| Compound | Space group | Case | Theory | Remark | Result |
|---|---|---|---|---|---|
| amorphous In-Ga-Zn oxide (In:Ga:Zn = 3:1:1) | - | Zn atom (neighbours O at 1.94, 1.95 and 1.99 Å; H at 1.70 Å; nearest metal In at 3.04 Å; 1.7 Å from the defect) at an O vacancy holding one H (charge -1; as H on metal; the missing O was bonded to 2 In and 2 Zn; nearest metals Zn at 1.8 Å, Zn at 1.9 Å, In at 2.1 Å, In at 2.6 Å and Zn at 3.7 Å) | r2SCAN ΔSCF | not checked against measurements; a learned potential made the glass; it may ionize in a larger cell; metals trap two of the electrons, and in HSE06 such forms are almost never as stable as charge +1; without the cell's charged background, about 0.2 eV higher per unit of positive charge | Zn 2p chemical shift in binding energy, referenced to the average of all Zn sites in the defect-free film 0.20 eV |
| gaseous SnCl3(OiPr) | - | name: trichloro(isopropoxo)tin | G0W0@ωB97X-D3(BJ)//ωB97X-D3(BJ) | - | binding energy of occupied level 1 counted down from the HOMO, degenerate levels counted once 10.9 eV |
| tantalum nitride (TaN) | P$\bar{6}$2m | vacancy-mediated migration of Y, substitutional on the Ta site, paired with V_Ta | PBEsol on r2SCAN geometries | not checked against measurements; may not be converged with the cell's size | solute–vacancy binding energy (positive = attractive) -0.32 eV |
| α-beryllium oxide | - | nearest-neighbor Li$_{\mathrm{Be}}$–B$_{\mathrm{Be}}$ pair, most stable geometry for each charge state | DD-r2SCAN | not checked against measurements | (+/0) defect level above the top of the valence band 1.44 eV; dε(+1/0)/dP, referenced to the VBM -8 meV/GPa; ∂(E$_{CBM}$ − ε(+1/0))/∂P 59 meV/GPa |
| zinc blende gallium arsenide | F$\bar{4}$3m | nearest-neighbor N$_{\mathrm{As}}$–Ga$_{\mathrm{As}}$ pair, charge -1, spin 1/2, about C1 symmetry, nucleus: As with 4 Ga at 2.46 to 2.51 Å, 3.88 Å from the atom with the most spin | hybrid DFT (HSE06) | the isotropic part lacks core polarization; in a test radical the isotropic part was over 25% off the all-electron value | Fermi contact hyperfine constant of ⁷⁵As 48.2 MHz; b(⁷⁵As) (anisotropic hf term, A∥ = a + 2b) 21.3 MHz |
| elementary step SiH$_{2}$I$_{2}$* → SiHI$_{2}$* + H* on the Si termination of TaSi$_{2}$(10$\bar{1}$2) at 7.9 nm⁻² Br precoverage | - | surface cell area 1.53 nm² | r2SCAN+rVV10//rev-vdW-DF2 | not checked against measurements; the surface itself rearranges; an adsorbed state may be short-lived; it may split as it lands; the layer has a lower arrangement that the search missed; may include a further rebuilding of the surface | energy of reaction with all species adsorbed separately 0.51 eV |
| α-quartz SiO2 | P3221 | Hf on Si's site next to interstitial O, charge +2, spin 1, about C1 symmetry, nucleus: O with 1 Si at 1.62 Å and 1 Hf at 1.93 Å, 2.57 Å from the atom with the most spin | PBEsol on HSE06 geometries | - | isotropic part of the ¹⁷O hyperfine tensor -5.54 MHz; electron–nuclear dipolar coupling constant T for ¹⁷O (A∥ = A$_{iso}$ + 2T) -4.36 MHz; nuclear quadrupole coupling constant of ¹⁷O -2.83 MHz; net spin within the atom's Voronoi cell 0.054 electrons |
| x = 1.5 composition of a-SiOₓ modeled by Si$_{44}$O$_{66}$ | - | one He atom, at one cell's bottleneck, in a ring of 7 Si and 7 O atoms, centred 2.3 Å from the nearest atom of the undisturbed glass, closest contact He to O 2.42 Å, at the transition state | r2SCAN+rVV10 | the glass is a bond-switching model | highest harmonic frequency of the guest (host atoms fixed) 410 cm-1; 2nd highest guest harmonic frequency in the frozen-host approximation 220 cm-1 |
| single-layer MoS$_{2}$ with 1 of every 16 top-layer S atoms removed | - | etch step SF4(g) → F (on 3 Mo) + SF3 (near the surface, with no covalent bond to it) (SF4 breaking its S-F bond), 1.40 nm² surface cell | HSE06-D3(BJ)//r2SCAN+rVV10 | its k-points omit Γ, so the gap may be too wide | calculated E$_{gap}$ (thin slab, incl. surface states, before reaction) 1.68 eV; slab valence band maximum (VBM) including surface states, relative to vacuum, before reaction -6.28 eV; lowest unoccupied level of the slab relative to the vacuum level before reaction -4.60 eV; calculated energy gap E$_{g}$ of the thin slab with its surface states at the transition state 1.12 eV |
| monoclinic zirconium dioxide | - | nearest-neighbor Si$_{\mathrm{Zr}}$–C$_{\mathrm{O}}$ pair, charge +3, at a 3-fold site of O, C1 symmetry, local vibrational mode: the 3rd highest of 3 | PBEsol at r2SCAN's lattice | its lab check passed, but had no case like this; may lie within the host's longitudinal optical band | vibrational frequency in the harmonic approximation 797 cm-1 |
| Cr_W in free-standing monolayer 2H-WTe$_{2}$ | - | - | dielectric-dependent range-separated hybrid r2SCAN | a charge is only barely stable | stable charge state at midgap Fermi level 0.00 e; maximum stable charge state 1 e; most negative stable charge state -1 e |
| α-aluminum oxide | - | point defect Ni$_{\mathrm{i}}$, charge +2, spin 1, about S6 symmetry, nucleus: Al with 6 O at 1.83 to 2.03 Å, 3.69 Å from the atom with the most spin, mean of 6 alike | DD-PBE0 on HSE06 geometries | the isotropic part lacks core polarization | isotropic ²⁷Al HFCC 1.51 MHz; ²⁷Al dipolar hyperfine coupling b (A$_{∥}$ = a$_{iso}$ + 2b) 0.53 MHz |
| (Be, Sn)-codoped GaN in the rocksalt structure (12.5% and 12.5% of cation sites, respectively) | - | σ = 0, single SQS configuration, Ga$_{36}$Be$_{6}$Sn$_{6}$N$_{48}$ | r2SCAN+rVV10 | - | effective coordination of Ga atoms 5.5; mean bond distance of Ga to its bonded neighbours 2.094 Å; effective coordination of Sn atoms 5.9; mean bond distance of Sn to its bonded neighbours 2.167 Å; effective coordination of Be atoms 3.0; mean bond distance of Be to its bonded neighbours 1.702 Å |
| unsupported 6-cation-layer slab model of the rutile (P42/mnm) GeO$_{2}$ (110) surface | - | 2x1 cell, bare film, Al-doped at 2 Ge sites with 1 O vacancy, cell area 36 Å², dopants in the 2nd cation layer | one-shot HSE06 on r2SCAN+rVV10 orbitals and geometries | not checked against measurements; the k-mesh can miss a band edge | ionisation potential of the dopant-side surface 6.86 eV; IE (face away from the dopants) 9.04 eV; surface electron affinity on the side of the slab closer to the dopants 4.97 eV; E$_{vac}$ − E$_{CBM}$ at the far surface 7.15 eV; calculated energy band gap (counting any surface states) 1.89 eV |
| bilayer of WSiGeN4 (N-Ge-N-W-N-Si-N from the bottom) on WSiGeN4 (N-Si-N-W-N-Ge-N from the bottom) sliding from AbBcBbA BcCaCcB to AbBcBbA CaAbAaC stacking | - | sites labeled bottom to top, uppercase for anions and lowercase for cations | HSE06-D3(BJ) on r2SCAN+rVV10 geometries | not checked against measurements | electrostatic potential step change (top − bottom, in vacuum) -184.1 mV; magnitude of ΔP_2D/2 on switching (out-of-plane dipole per unit area) 0.815 pC/m |
| 4H-silicon carbide | P6$_{3}$mc | nearest-neighbor F$_{\mathrm{C}}$–C$_{\mathrm{Si}}$ pair, at the h site of Si and the k site of C, spin moment 1 μB in charge state +2 and 0 μB in charge state +1 | DD-r2SCAN | may be a broken-symmetry spin state; such values missed their lab check | lattice relaxation energy in charge state +2, starting from the relaxed structure of charge state +1 0.63 eV; lattice relaxation energy in charge state +1, starting from the relaxed structure of charge state +2 0.52 eV |
| the reaction AlI2* + CuCl* → AlClI2* + Cu* on Al/Cu-terminated η2-CuAl(001) (axes b < c < a) | - | - | harmonic transition-state theory on r2SCAN+rVV10//rev-vdW-DF2 | the same calculation in rev-vdW-DF2 missed its lab check on barriers | log10 of the forward rate constant in s⁻¹ at 200 °C, per site at unit coverages 9.3; log10 of the forward rate constant in s⁻¹ at 300 °C, per site at unit coverages 9.9; log10 of the forward rate constant in s⁻¹ at 400 °C, per site at unit coverages 10.3; log₁₀(k_−1/s⁻¹), reverse step, per site with θ = 1 for each reacting adsorbate, T = 300 °C 12.5 |
| vacancy-compensated Al-doped rocksalt ZnO (Al on 8.33% and vacancies on 4.17% of all cation sites) | - | σ = 0, single SQS configuration, Zn$_{42}$Al$_{4}$O$_{48}$ | DFT (r2SCAN) | the same calculation in r2SCAN+rVV10 missed its lab check | relative energy with respect to the wurtzite phase 150.6 meV per formula unit |
| non-crystalline In–Ga–Zn oxide with [In]:[Ga]:[Zn] = 1:4:1 | - | H atom (of a hydroxyl; nearest O at 0.966 and 2.35 Å; its O has Zn at 2.01 Å (which has 4 O), In at 2.16 Å (5 O)) at interstitial H (charge -1; as a hydroxyl; nearest metals Zn at 2.7 Å, In at 2.7 Å, In at 3.1 Å, Zn at 3.2 Å and Ga at 3.3 Å) | HSE06 on r2SCAN geometries | such values missed their lab check, which had only other elements; a learned potential made the glass; metals trap two of the electrons, and in HSE06 such forms are almost never as stable as charge +1 | quadrupolar coupling C_Q(²H) 0.303 MHz; asymmetry parameter η of the electric field gradient tensor 0.04 |
| ditungsten carbide (W$_{2}$C) | P$\bar{3}$1m | diffusion of interstitial Cr | optB86b-vdW on r2SCAN geometries | - | μ(Cr) at the transition state 0 μB |
| hydroxylated monoclinic HfO2(-111), with 2.3 terminal OH and 2.3 bridging OH per nm², after adding 3.1 HF per nm² | - | one impact of a neutral 25 eV Ar atom, incident along the normal, on a line that passes 0.31 Å from Hf 2.1 Å below the top and 1.68 Å from O 1.6 Å below the top, slab at 0 K, at the moment of the greatest force on the projectile | RPBE on r2SCAN geometries | not checked against measurements; one trajectory, not a mean | potential energy referenced to the undisturbed surface and a distant projectile 21.61 eV |
| diffusion of the interstitial F along the Σ5 (210)[001] symmetric tilt grain boundary in fluorite NiSi2 | - | - | DFT (r2SCAN) | not checked against measurements; some host atoms leave their sites in the lowest form | segregation energy referenced to the identical defect in bulk NiSi$_{2}$ (negative values favor segregation) -2.13 eV |
| reaction Hf(CH3)2(Cp)* → Hf(CH3)2* + (Cp)* on Si-terminated HfSi(210) (axes b < c < a) | - | - | rev-vdW-DF2 | this method missed its lab check; DFT didn't follow the whole path | activation energy from the adsorbed reactant 1.41 eV |
| Ag solute at the hcp Ru Σ7 (0001) twist grain boundary | - | one solute per 1.33 nm² of GB, occupying the Ru site that is most compressed | DFT (r2SCAN) | this method missed its lab check | segregation energy ΔE$_{seg}$ from a bulk Ru substitutional site (negative if bound) -0.08 eV |
| B4 zinc oxide | - | point defect Ag$_{\mathrm{Zn}}$, charge state -1, free-carrier scattering neglected, defect concentration 1 × 10²⁰ cm⁻³ | PBEsol (partly with r2SCAN force constants) + T-matrix and Boltzmann transport | the same calculation in r2SCAN missed its lab check on dopants that give free carriers; the defect's scattering is probably a little low; rough, as an atom is too loosely held to be harmonic | lattice thermal conductivity perpendicular to the c axis at 300 K 23.2 W m-1 K-1; lattice contribution to the thermal conductivity in the c direction at 300 K 28.6 W m-1 K-1 |
| excess Ti atom in non-crystalline Si$_{2}$N$_{2}$O | - | E$_{F}$ at midgap | DFT (r2SCAN) | not checked against measurements; a learned potential made the glass; the guest binds to a flaw of the glass in some cells | charge state with the lowest formation energy 1 e |
| the Σ67 (337)[1-10] symmetric tilt grain boundary in rock-salt MgO | - | - | hybrid DFT (HSE06) | not checked against measurements | σ$_{GB}$ (grain boundary energy) 2.502 J/m2 |
| diffusion of the pair of substitutional S and a vacancy on Al sites along the coincidence interface of Al3Sc(111) with N-terminated wurtzite AlN(000-1) | - | 4:13 coincidence cell, rotation angle 13.9°, AlN strained by 3.2% and 3.2% | DFT (r2SCAN) | this method missed its lab check; an idealized interface | segregation energy referenced to the identical defect in bulk Al$_{3}$Sc (negative values favor segregation) -2.54 eV |
| monoclinic gallium(III) oxide | - | nearest-neighbor O$_{\mathrm{i}}$–H$_{\mathrm{i}}$ pair, total spin moment of 1 μB in the +2 charge state and 0 μB in the +1 charge state | DFT (r2SCAN) | the pair isn't bound at some charges; from an extrapolated curve; such values missed their lab check | lattice relaxation energy in charge state +2, starting from the relaxed structure of charge state +1 1.10 eV; Huang–Rhys factor in charge state +2, starting from the geometry of charge state +1 34 |
| H-terminated Ge(100)-(2×1) (one H per dimer atom) | - | etch step H(g) → H (on the site's neighbour Ge), with the surface's Ge-Ge parted (the first reaction of H• near the Ge-Ge back bond of (*Ge)2GeH2; once the site has reacted with 1 H2), 1.28 nm² surface cell | r2SCAN+rVV10 | its k-points omit Γ, so the gap may be too wide | slab valence band maximum (VBM) including surface states, relative to vacuum, before reaction -4.93 eV; lowest unoccupied level of the slab relative to the vacuum level before reaction -3.45 eV |
| gas-phase dissociative electron attachment e⁻ + SeH(OSiMe3) → SeH⁻ + OSiMe3 | - | - | CCSD(T)//ωB97X-D3(BJ) | not checked against measurements | 0 K thermochemical threshold energy 0.62 eV |
| HZO (HfZrO$_{4}$) | Pc | nearest-neighbor H$_{\mathrm{i}}$–Ta$_{\mathrm{Hf}}$ pair, spin magnetic moments of 1 and 0 μB in charge states -1 and -2, respectively, metastable in charge state -1 | HISS | a lower electronic state was found; the host also self-traps holes; such values missed their lab check | vertical emission energy for radiative hole capture at charge state -2 4.20 eV |